Calculated properties

- In3AlP4 (No. 215): r²SCAN bulk modulus 74 GPa
- BeGe20Si10N40 (No. 6): r²SCAN bulk modulus 209 GPa